Computed values

r²SCAN+rVV10 predicts that the reaction CH2CH(CH3)2* → H* + CH2C(CH3)2(g) (β-hydride elimination; the group's β H atom goes to a surface Si atom that is two bonds from its site) at the two atoms of one dimer (Si-CH2CH(CH3)2 and Si-H) on otherwise clean Si(001)-2×1 (2.36 nm² cell) has a transition-state interatomic distance of the H–Si bond made in the reaction of 1.55 Å, a d(C–H) at the TS (bond cleaved) of 1.93 Å, a transition-state interatomic distance of the Si–C bond broken in the reaction, smaller of two values of 2.00 Å, a R(Si-C) in the transition-state geometry, longer of the two bonds broken of 3.02 Å and a lower limit of the transition-state imaginary frequency of 404 cm-1.